DFT results

Compound & Space group & Case & Functional & Remark & Result \\
\hline
Sc$_2$ZrNiCu$_2$Al$_3$ & Amm2 & neutral carbon in an interstitial position, 36-atom host supercell, chemical potentials taken from the elemental phases & DFT-PBEsol & - & formation energy 0.19 eV \\
rocksalt ScSe & - & substitutional germanium impurity at the scandium site, 1 in every 16 substituted & rMS-RPBEl & doubtful: it includes the strain energy of another functional's geometry & substitution energy 3.24 eV \\